First-principles data

Calculations on dissolved Mn in NbN (space group P-6m2) (rich limits set by the pure elements or spontaneous vacancies, ignoring other compounds) with PBEsol on r2SCAN geometries (remark: the same calculation in r2SCAN missed its lab check; this route is in doubt) yield an equilibrium activation energy of diffusion by N vacancies, from its most stable site (Nb-rich) of 6.73 eV and an equilibrium activation energy of diffusion by N vacancies, from its most stable site (N-rich) of 14.72 eV.